## bare Ru(0001) versus amorphous SiO2 with 4.1 OH per nm², initial uptake of (2,4-dimethylpentadienyl)(ethylcyclopentadienyl)ruthenium after the inhibitor acetylacetone (enol) (100 Pa; a full layer wherever it stays), precursor at 10 Pa
transition-state theory on rev-vdW-DF2//r²SCAN+rVV10 (no better than guessing on published processes) results
remark: this method missed its lab check on sticking probabilities; first steps on ideal surfaces, not a film's selectivity; one patch of a glass that a learned potential made; the limits are for a further step that takes 1 s or no time; the slab has a lower form; this approach missed its lab check on selectivity; uptake on Ru(0001) may be too high; uptake on SiO2 is rough
log10 uptake-rate ratio, Ru(0001) over SiO<sub>2</sub>, at 150 °C (lower bound): -12.8
upper limit of log10(R_Ru(0001)/R_SiO<sub>2</sub>) for uptake at 150 °C: -3.4